Computed values

anatase-TiO2 (101) surface without adsorbates, reaction SiH3* → SiH2* + H* (further dissociation; following SiH3(NiPr2) → SiH3* + NiPr2*; the grafted Si is bonded to one O of the surface), 1.16 nm² cell; r2SCAN+rVV10; R(H-Ti) in the transition-state geometry, new bond 1.76 Å; R(Si-O) in the transition-state geometry, new bond 1.70 Å; TS bond length of the Si–H bond that is cleaved 2.19 Å; lower bound on the size of the imaginary frequency along the reaction coordinate at the TS 105 cm^-1
Sc2O3 bulk (Ia-3), etch reaction 1/2 Sc2O3(s) + 3 Hhfac(g) → Sc(hfac)3(g) + 1.5 H2O(g); HSE06-D3(BJ)//r2SCAN+rVV10 (remark: only r2SCAN+rVV10 has a lab check's verdict; the last uptake includes an O atom's return to its site); net reaction energy per atom removed -0.29 eV
bare Ru(0001) substrate, ordered monolayer of the phosphonic acid C12H27O3P (R-PO(OH)2 → RPO3H* + ½ H2, R = dodecyl), 4.54 molecules per nm², 2 per cell; BEEF-vdW on rev-vdW-DF2 geometries (remark: not checked against measurements); per-molecule reaction energy ΔEr (from the uncoated surface and gaseous reactant, ΔEr < 0 favorable) -2.08 eV; work function of the bare surface 5.23 eV
W30Si45N25 in the amorphous state, melt-quenched, atoms at rest; PBEsol + Kubo-Greenwood (remark: the same calculation in r2SCAN missed its lab check on glasses; the true value may be far higher, owing to localization; glasses richer in Si come out far too low; quenched so fast that a real film may be bonded otherwise; not fully relaxed; a learned potential made the glass); ρ0 382 micro-ohm cm